Calculated properties

| Compound | Symmetry | System | Method | Remark | Rigid separation energy (at a rigid opening of 0.15 Å) [J/m²] | Rigid separation energy (at a rigid opening of 0.3 Å) [J/m²] | Rigid separation energy (at a rigid opening of 0.45 Å) [J/m²] | Rigid separation energy (at a rigid opening of 0.6 Å) [J/m²] | Rigid separation energy (at a rigid opening of 0.8 Å) [J/m²] | Rigid separation energy (at a rigid opening of 1.05 Å) [J/m²] |
|---|---|---|---|---|---|---|---|---|---|---|
| barium titanium oxide (BaTiO3) | #99 | decohesion between adjacent (001) planes, tetragonal perovskite structure, cut at a 1.97 Å interplanar spacing, O and Ba terminations on opposite sides | r2SCAN | in r2SCAN the structure is unstable, or nearly so, even before it's strained | 0.060 | 0.201 | 0.383 | 0.581 | 0.846 | 1.155 |